Computed values

tetragonal Pt2Fe3 in P4/mmm by r²SCAN → net spin moment 2.00 μB per atom
monoclinic Na4P4O12·4H2O by r²SCAN → DOS effective mass m_d* of the conduction band 0.55 m₀, conduction band effective density of states N_c at 300 K 1e+19 per cm³, gap to the next-higher conduction band 0.89 eV, effective mass of holes 29 m₀, m_h* (DOS) 13 m₀, effective density of states in the valence band at 300 K 1.2e+21 per cm³
orthorhombic Al5CuPdBa in Imm2 by r²SCAN (remark: metallic, and in good metals electrons carry most of the heat) → B/G ratio 1.41, longitudinal wave velocity 5.57 km s⁻¹, v_t 3.36 km s⁻¹, average sound velocity 3.72 km s⁻¹, θ_Debye 413 K, minimum lattice thermal conductivity 0.95 W m⁻¹ K⁻¹
tetragonal Al4Ag3MgBa2 in P-4m2 by r²SCAN → V_zz at the Ba nucleus 3.86 ×10²¹ V/m², η of the EFG at Ba 0.17, modulus of the barium nuclear quadrupole coupling e²Qq/h 22.0 MHz, highest-frequency Ba NQR line 11.1 MHz, V_zz at the Mg nucleus -0.55 ×10²¹ V/m², η of the EFG at Mg 0.00
monoclinic ZnFeLa3 in C2/m by r²SCAN → net spin moment 0.00 μB per atom
trigonal InNiKF6 in P-31c by r2SCAN+U → modulus of the indium nuclear quadrupole coupling e²Qq/h 86.3 MHz, highest-frequency In NQR line 14.4 MHz, V_zz at the Ni nucleus 0.40 ×10²¹ V/m², η of the EFG at Ni 0.00, modulus of the nickel nuclear quadrupole coupling e²Qq/h 1.56 MHz, highest-frequency Ni NQR line 0.778 MHz
monoclinic RhBa6F in C2/m by r2SCAN+rVV10 → mean net atomic charge of Ba from Bader analysis 0.51 e, mean net atomic charge of Rh from Bader analysis -2.15 e, mean net atomic charge of F from Bader analysis -0.93 e
rhombohedral NpU3Rb3S8 in R-3m by r2SCAN+rVV10 → absolute local spin moment on U including SOC 2.26 Bohr magnetons, absolute local spin moment on Np including SOC 3.37 Bohr magnetons, net μ_spin (SOC) 11.53 μB per formula unit
tetragonal Mg2AcEu in P4/mmm by r²SCAN → mean Bader atomic volume of europium 28.4 Å³, mean Bader atomic volume of actinium 39.6 Å³, mean Bader atomic volume of magnesium 34.4 Å³
rhombohedral SnIn3Rh3 in R-3m by r²SCAN → imaginary part of the dielectric constant due to interband transitions at 3 eV 6.2, imaginary part of the dielectric constant due to interband transitions at 5 eV 11
orthorhombic HgClO4H in Pbcm by HSE06 → calculated minimum vertical gap between the valence and conduction bands 4.54 eV, calculated fundamental gap including spin–orbit effects 4.40 eV, calculated direct gap E_g,dir with spin-orbit coupling included 4.53 eV
monoclinic Fe4La7C9 in C2/m by r²SCAN → mean Bader atomic volume of lanthanum 22.2 Å³, mean Bader atomic volume of iron 15.0 Å³, mean Bader atomic volume of carbon 14.0 Å³